Calculated properties

formula & space group & case & theory & average volume per atom [Å³ per atom] \\
\hline
GaBNAs & P-6m2 & pressure: 1 GPa & rev-vdW-DF2 & 16 \\
TiPt2S2Se4 & C2/m & - & rVV10 & 22 \\